Simulation summary

We ran DFT-r2SCAN on TaPdBa2O6 in Fm-3m and found that its electric field gradient V<sub>zz</sub> at Ba is -0.01 ×10²¹ V/m², its electric field gradient V<sub>zz</sub> at O is 8.70 ×10²¹ V/m², its η of the EFG at O is 0.00, its magnitude of e²qQ/h at the O site is 5.38 MHz and its highest O NQR frequency is 1.61 MHz. When LaSn3Se6 in P21/m is calculated with r2SCAN+rVV10, the electric field gradient V<sub>zz</sub> at La is 3.42 ×10²¹ V/m², the η of the EFG at La is 0.26, the magnitude of e²qQ/h at the La site is 17.0 MHz and the highest La NQR frequency is 3.62 MHz. When Zn<sub>5</sub>Ga<sub>12</sub>Al<sub>2</sub> in C2/m is calculated with DFT-r2SCAN, the electric field gradient V<sub>zz</sub> at Al is 1.08 ×10²¹ V/m², the η of the EFG at Al is 0.28, the magnitude of e²qQ/h at the Al site is 3.82 MHz and the highest Al NQR frequency is 1.13 MHz. We ran DFT-r2SCAN on La3Co2Ge4 in C2/m and found that its electric field gradient V<sub>zz</sub> at Co is -8.47 ×10²¹ V/m², its η of the EFG at Co is 0.73, its magnitude of e²qQ/h at the Co site is 86.0 MHz and its highest Co NQR frequency is 17.4 MHz. We ran r2SCAN+rVV10 on In<sub>2</sub>GaAlSe<sub>6</sub> in C2/c and found that its electric field gradient V<sub>zz</sub> at In is 9.64 ×10²¹ V/m², its η of the EFG at In is 0.15, its magnitude of e²qQ/h at the In site is 180 MHz, its highest In NQR frequency is 29.9 MHz, its electric field gradient V<sub>zz</sub> at Ga is -2.03 ×10²¹ V/m² and its η of the EFG at Ga is 0.39. When LaCoAg in C2/m is calculated with DFT-r2SCAN, the electric field gradient V<sub>zz</sub> at La is 4.54 ×10²¹ V/m², the η of the EFG at La is 0.34, the magnitude of e²qQ/h at the La site is 22.6 MHz, the highest La NQR frequency is 4.79 MHz, the electric field gradient V<sub>zz</sub> at Co is 4.98 ×10²¹ V/m² and the η of the EFG at Co is 0.63. We ran DFT-r2SCAN on Y6O in Pnma and found that its electric field gradient V<sub>zz</sub> at O is -0.14 ×10²¹ V/m², its η of the EFG at O is 0.54, its magnitude of e²qQ/h at the O site is 0.088 MHz and its highest O NQR frequency is 0.025 MHz. We ran DFT-r2SCAN on SrCa<sub>2</sub>Mg in P4/mmm and found that its electric field gradient V<sub>zz</sub> at Sr is -1.86 ×10²¹ V/m², its η of the EFG at Sr is 0.00, its magnitude of e²qQ/h at the Sr site is 13.7 MHz, its highest Sr NQR frequency is 2.29 MHz, its electric field gradient V<sub>zz</sub> at Ca is 0.05 ×10²¹ V/m² and its η of the EFG at Ca is 0.00. When CaI2·4H2O in P21/c is calculated with r2SCAN+rVV10, the electric field gradient V<sub>zz</sub> at Ca is 4.00 ×10²¹ V/m², the η of the EFG at Ca is 0.36, the magnitude of e²qQ/h at the Ca site is 3.95 MHz, the highest Ca NQR frequency is 0.835 MHz, the electric field gradient V<sub>zz</sub> at I is 7.64 ×10²¹ V/m² and the η of the EFG at I is 0.40. We ran r2SCAN+rVV10 on NiSe4 in P21/c and found that its electric field gradient V<sub>zz</sub> at Ni is 2.85 ×10²¹ V/m², its η of the EFG at Ni is 0.67, its magnitude of e²qQ/h at the Ni site is 11.2 MHz and its highest Ni NQR frequency is 5.98 MHz. When La<sub>3</sub>NTeSe in P2<sub>1</sub>/m is calculated with r2SCAN+rVV10, the electric field gradient V<sub>zz</sub> at Se is -3.12 ×10²¹ V/m² and the η of the EFG at Se is 0.54. When BaScV<sub>2</sub>O<sub>8</sub> in P-3m1 is calculated with DFT-r2SCAN, the electric field gradient V<sub>zz</sub> at Ba is -15.7 ×10²¹ V/m², the η of the EFG at Ba is 0.00, the magnitude of e²qQ/h at the Ba site is 89.8 MHz, the highest Ba NQR frequency is 44.9 MHz, the electric field gradient V<sub>zz</sub> at Sc is -2.78 ×10²¹ V/m² and the η of the EFG at Sc is 0.00.